Simulation summary

TiS (space group P4/nmm) was studied in GGA-PBEsol, where its DOS near E<sub>F</sub> (about ±0.2 eV) equals 0.873 states/eV per atom, its average v<sub>F</sub> equals 3.492 10⁵ m/s, its isotropic shear modulus μ (Hill approximation) equals 52.23 GPa, its Young's modulus (Voigt–Reuss–Hill average) equals 133.9 GPa, its stiffness matrix element C11 equals 202.9 GPa and its stiffness matrix element C12 equals 103.0 GPa.
NbPt (space group No. 194) was studied in r2SCAN meta-GGA, where its DOS near E<sub>F</sub> (about ±0.2 eV) equals 0.909 states/eV per atom, its average v<sub>F</sub> equals 3.826 10⁵ m/s, its direction-averaged Drude plasma frequency equals 4.752 eV, its intraband plasma energy for polarisation parallel to the basal plane equals 4.758 eV, its intraband plasma energy for polarisation parallel to the c axis equals 4.742 eV and its mean ρ<sub>0</sub> × λ over crystal directions equals 9.431 10⁻¹⁶ Ω m².